DFT results

[DFT-LDA] VMo4 (100) surface [C2/m, monoclinic], 18.9 Å film (remark: doubtful: it includes the strain energy of another functional's geometry): surface energy σ = 3.3 J/m²
[HSE06 hybrid DFT] FePt2 (001) surface [I4/mmm, tetragonal], 11.3 Å film (remark: doubtful: it includes the strain energy of another functional's geometry): surface energy σ = 1.4 J/m²
[BEEF-vdW] Sc3Ni2Ga [P4/mmm], (110) surface, 9.0 Å film (remark: doubtful: it includes the strain energy of another functional's geometry): surface energy σ = 1.3 J/m²
[HSE06 hybrid DFT] Zr3RhGa5 [P-62m], (10-10) surface, 5.7 Å film (remark: doubtful: it includes the strain energy of another functional's geometry): surface energy σ = 1.7 J/m²
[r2SCAN meta-GGA] YScAg4 [Cmmm], (100) surface, 7.6 Å film: surface energy σ = 1.1 J/m²
[PET-OMat-S (machine-learned potential)] Pd3Ge (010) surface [Pnma, orthorhombic], 11.6 Å film: surface energy σ = 1.4 J/m²
[HISS+SOC] Mg2TaN3 [C2/m], (010) surface, 9.2 Å film (remark: doubtful: it includes the strain energy of another functional's geometry): surface energy σ = 3.5 J/m²
[rev-vdW-DF2] Sr5CaZn4 (101) surface [P4/mmm, tetragonal], 11.3 Å film (remark: doubtful: it includes the strain energy of another functional's geometry): surface energy σ = 0.7 J/m²
[MACE-MPA-0 (machine-learned potential)] TiTa6Nb2 (11-20) surface [P-3m1, trigonal], 6.9 Å film: surface energy σ = 2.1 J/m²
[r²SCAN+rVV10] BaFe2H6 (10-11) surface [P6/mmm, hexagonal], 6.2 Å film (remark: doubtful: it includes the strain energy of another functional's geometry): surface energy σ = 0.8 J/m²
[r²SCAN+D3(BJ)] K2CdCl4 (100) surface [C2/m, monoclinic], 22.9 Å film: surface energy σ = 0.3 J/m²
[MACE-MPA-0 (machine-learned potential)] Sc3NiCu2 (010) surface [Cmmm, orthorhombic], 13.4 Å film: surface energy σ = 1.1 J/m²
[r²SCAN+SOC] TaWMo (110) surface [I4mm, tetragonal], 13.5 Å film: surface energy σ = 3.2 J/m²
[MS-B86bl] BaPt2As [I-42d], (110) surface, 5.5 Å film (remark: doubtful: it includes the strain energy of another functional's geometry): surface energy σ = 0.8 J/m²
[BEEF-vdW] Ba3MoO6 (010) surface [C2/m, monoclinic], 12.1 Å film (remark: doubtful: it includes the strain energy of another functional's geometry): surface energy σ = 0.6 J/m²
[DFT (PBEsol)] SrMg2O3 (010) surface [Immm, orthorhombic], 6.2 Å film: surface energy σ = 1.0 J/m²
[DFT (PBEsol)] Sc3RhCo2Ge3 [Amm2], (010) surface, 11.0 Å film: surface energy σ = 2.2 J/m²
[r2SCAN meta-GGA] SrPdNiGa5 (010) surface [Imm2, orthorhombic], 14.2 Å film: surface energy σ = 1.1 J/m²
[DFT (PBEsol)] Mg3RhPt2In3 (10-10) surface [P-62m, hexagonal], 6.7 Å film: surface energy σ = 1.3 J/m²
[DFT (PBEsol)] Ti5Si [R32], (10-10) surface, 8.6 Å film: surface energy σ = 2.2 J/m²
[DFT-LDA] Sc2BiO2 (101) surface [I4/mmm, tetragonal], 10.5 Å film (remark: doubtful: it includes the strain energy of another functional's geometry): surface energy σ = 1.1 J/m²
[PBEsol+SOC] RuCo2Al (110) surface [Fm-3m, cubic], 4.1 Å film: surface energy σ = 2.3 J/m²
[HISS] Sc2Co3Ga (10-10) surface [P63/mmc, hexagonal], 12.9 Å film (remark: doubtful: it includes the strain energy of another functional's geometry): surface energy σ = 1.6 J/m²
[r2SCAN meta-GGA] TiCu2Al4 [R3m], (11-20) surface, 7.0 Å film: surface energy σ = 1.3 J/m²
[HSE06 hybrid DFT] Pd2Ni2Zn3 (10-11) surface [R-3m, rhombohedral], 7.0 Å film (remark: doubtful: it includes the strain energy of another functional's geometry): surface energy σ = 1.5 J/m²
[LDA+U] FeNb2O6 (001) surface [C2/m, monoclinic], 11.9 Å film (remark: doubtful: it includes the strain energy of another functional's geometry): surface energy σ = 1.4 J/m²
[HSE12s] LiSrZnF6 (11-20) surface [P312, trigonal], 5.1 Å film (remark: doubtful: it includes the strain energy of another functional's geometry): surface energy σ = 0.3 J/m²
[r2SCAN meta-GGA] ZrCuGa (11-20) surface [P-6m2, hexagonal], 8.3 Å film (remark: doubtful: the cells may differ in a second way, such as a distortion that only some of them made, so their differences needn't come from the stated change): surface energy σ = 2.0 J/m²
[r2SCAN meta-GGA] SrAu4CuGa2 (10-10) surface [R-3m, rhombohedral], 5.1 Å film: surface energy σ = 0.7 J/m²
[r²SCAN+SOC] Ca4AuSnN2 (010) surface [Amm2, orthorhombic], 7.0 Å film (remark: doubtful: it includes the strain energy of another functional's geometry): surface energy σ = 1.1 J/m²
[HSE06 hybrid DFT] Hf3ZrBi2P2 (11-20) surface [P3m1, trigonal], 7.6 Å film (remark: doubtful: it includes the strain energy of another functional's geometry): surface energy σ = 1.5 J/m²
[DFT-LDA] U2Co2Sn [P4/mbm], (100) surface, 7.2 Å film (remark: doubtful: it includes the strain energy of another functional's geometry): surface energy σ = 2.0 J/m²